When HgFr4Sb2(0001) surface in R-3m, rhombohedral is calculated with r2SCAN+rVV10, the ionisation energy is 2.19 eV.

We ran r²SCAN on Zn2NiCo2Y in Cmmm, orthorhombic and found that its net spin moment is 0.00 μ_B/atom.

When ErOHSe in Pnma, orthorhombic is calculated with r2SCAN+rVV10, the atomic volume is 15.5 Å³ per atom.

When CaFeSi4 in Cmcm is calculated with a learned potential, on a structure that the potential relaxed and DFT didn't, the volume after relaxation with a machine-learning interatomic potential instead of DFT is 17.32 Å³ per atom, the MLIP formation energy (MLIP-relaxed structure, no DFT relaxation) is -0.105 eV per atom and the ΔE_MLIP vs. competing phases (MLIP-relaxed, not DFT-relaxed) is 254 meV/atom.

When W2O5 in Cm (transition: Néel) is calculated with HSE06 fit to orders, the Curie-Weiss temperature from HSE06 energy mapping is -510 K.

We ran r2SCAN+rVV10 on CoMnAsF in Pm, monoclinic and found that its D_calc is 6.78 g/cc, its decomposition energy (negative if stable) is 87 meV/atom, its E_coh per atom is 4.29 eV per atom and its total DOS at the Fermi energy is 0.22 per eV per atom.

When MgCd2As2 in P-3m1 is calculated with r2SCAN+rVV10, the net spin moment is 0.00 μ_B/atom.

When Ta2TiON4 in Pmma, orthorhombic is calculated with r2SCANh, the calculated minimum direct energy gap is 2.00 eV, the calculated E_g^SOC is 1.99 eV, the D_calc is 8.17 g/cc and the decomposition energy (negative if stable) is 14 meV/atom.

When CuHfTaTe5 in P21/m (no spin) is calculated with r2SCAN+rVV10, the formation enthalpy is -0.53 eV per atom.

When NiCuLa2O5(011) surface in C2/c, monoclinic is calculated with r2SCAN+U, the ionisation energy is 4.48 eV.

We ran r2SCAN+DMFT at 600 K with a fixed double counting, paramagnetic on Mn6Ta3Ti3Ge5Si in Pm, monoclinic and found that its energy gap from paramagnetic DMFT is 0.0 eV, its largest DMFT instantaneous on-site magnetic moment (z component) is 2.19 Bohr magnetons and its maximum persistent local magnetic moment along one axis in the paramagnetic state (DMFT) is 0.96 Bohr magnetons.

When Fe2B3 in Cmcm, orthorhombic (temperature: 300) is calculated with r²SCAN, the four-phonon contribution to the total scattering rate of heat-carrying phonons at room temperature (BTE, r2SCAN) is 10.0 % and the Λ at κ_cum/κ_L = 0.5 (r2SCAN phonon BTE, 300 K) is 43.3 nm.

When Al2GaScO6 in Pna21, orthorhombic is calculated with r²SCAN, the elastic shear modulus is 72 GPa and the modulus of elasticity is 190 GPa.

We ran r²SCAN on ZnBaSbTe4 in Pm, monoclinic and found that its net spin moment is 0.00 μ_B/atom.

When ThTe2 in Pnma, orthorhombic is calculated with GGA-PBEsol, the calculated energy band gap is 0.00 eV.

When the (100) surface of Fe9Ge in C2 (another cut) is calculated with r²SCAN, the vacuum work function is 4.50 eV.

When AlHTe in I212121, orthorhombic is calculated with r2SCAN+rVV10, the atomic volume is 24.2 Å³ per atom.

When CoHf2SrP4 in P2/m, monoclinic is calculated with r²SCAN, the net spin moment is 0.00 μ_B/atom.

We ran HSE on PdTiO4 in Cmmm and found that its calculated minimum direct energy gap is 1.32 eV, its calculated E_g^SOC is 1.32 eV, its D_calc is 5.84 g/cc and its decomposition energy (negative if stable) is 94 meV/atom.

When GeNbO4 in Pc, monoclinic is calculated with r²SCAN, the formation enthalpy is -2.26 eV per atom.

When RuZnAg2O4 in C2/m, monoclinic is calculated with r²SCAN, the atomic volume is 12.4 Å³ per atom.

We ran r2SCAN+rVV10 on YCrNbO7 in P21/c and found that its atomic volume is 14.7 Å³ per atom.

We ran r²SCAN on the (101) surface of Rh2BeAl in P4/mmm and found that its vacuum work function is 4.49 eV.

When AgPt3Ti2 in Pma2, orthorhombic is calculated with r²SCAN, the D_calc is 13.80 g/cc, the E_coh per atom is 5.65 eV per atom and the total DOS at the Fermi energy is 0.371 per eV per atom.